{"compound": "4H-SiC", "space_group": "P63mc", "system": "Cl on C's site next to vanadium (V, which isn't a vacancy) on Si's site, 4H polytype, charge 0, spin 1, on the quasi-cubic site of C and the quasi-cubic site of Si, about Cs symmetry, nucleus: Si with 4 C at 1.84 to 1.90 Å, 3.16 Å from the atom with the most spin, mean of 4 alike", "method": "hybrid DFT (HSE06)", "remark": "the isotropic part lacks core polarization", "²⁹Si A-tensor principal component of least magnitude [MHz]": -4.87, "intermediate-magnitude principal value of the ²⁹Si hyperfine tensor [MHz]": -5.38, "²⁹Si A-tensor eigenvalue of greatest magnitude [MHz]": -6.77}